Calculated properties

r2SCAN+rVV10 gives SbTe3 (space group C2/m) a resistivity times mean free path along worst axis of 8.14 ×10⁻¹⁶ Ω m².